kullerudite (NiSe₂)
functional: HSE06
N(E) within ~0.2 eV of EF: 0.395 states/eV per atom

PtHfSe₃Te (C2/m, monoclinic), ultrathin sheet, 1-layer
functional: HSE06+D3(BJ)
remark: doubtful
ionization energy: 5.09 eV

Au₂InSb (Pm, monoclinic)
functional: PBEsol
N(E) within ~0.4 eV of EF: 0.379 states/eV per atom

Zn₃Y₆Si₂Ge (C2/m, monoclinic)
functional: r2SCAN
N(E) within ~0.4 eV of EF: 0.470 states/eV per atom
GH: 35.47 GPa
E_Hill: 91.55 GPa
alloy formation enthalpy from the P4/mmm parent compounds Y₂ZnSi and Y₂ZnGe: 0.040 meV atom⁻¹
Poisson's ratio (Voigt–Reuss–Hill average): 0.290
speed of sound (longitudinal, polycrystalline): 4.720 km/s

HfRuCo4 (F-43m)
functional: PET-OMat-S (machine-learned potential)
average volume per atom: 12.8 Å^3/atom

YbFe2 (P63/mmc)
functional: PBEsol
average volume per atom: 14.3 Å^3/atom

NpSb2 (Cmce), (110) surface, 8.6 Å film
functional: LDA
N(E) within ~0.4 eV of EF: 2.653 states/eV per atom
near-EF spin polarization: 82.41 %
largest atomic spin magnetic moment: 3.672 Bohr magnetons

SnPtO4, Ge substituting for Sn in a sheet, 16.7% Ge
functional: HSEsol
ionization energy: 8.66 eV